Calculated properties

rev-vdW-DF2 run on AbA-BcB-AbA-BcB-stacked 4-layer WS2, sites lettered from the bottom, anions in capitals (remark: not checked against measurements) finished: lattice constant (fixed at the monolayer value) = 3.170 Å, Eb per interface = 22.50 meV/Å², potential step ΔV (upper minus lower vacuum) = -60.9 mV, 2D polarization Pz (+z upward, normal to the layers) = -0.539 pC/m